DFT results

crystal & system & functional & remark & result \\
\hline
NbOI₂-type TaOCl₂ monolayer & relaxed from a polar start & GGA-PBEsol & not checked against measurements; it has no polar well & periodicity along the metal-oxygen chain axis 3.840 angstrom; repeat distance along the halogen-bridged axis 6.605 angstrom; vertical centre-to-centre distance between the highest and lowest atoms 3.89 angstrom; ΔdM–M, long minus short metal–metal distance across the halogen bridges 0.804 angstrom \\
NbOI₂-type TiOF₂ monolayer & relaxed from a polar start & r²SCAN & not checked against measurements; the polar form is unstable; another form is lower than the polar one & periodicity along the metal-oxygen chain axis 3.745 angstrom; repeat distance along the halogen-bridged axis 6.108 angstrom; vertical centre-to-centre distance between the highest and lowest atoms 2.48 angstrom; ΔdM–M, long minus short metal–metal distance across the halogen bridges 0.000 angstrom; in-plane 2D polarization 244 pC/m; effective charge from the dipole moment per metal atom divided by its polar displacement 9.1 e \\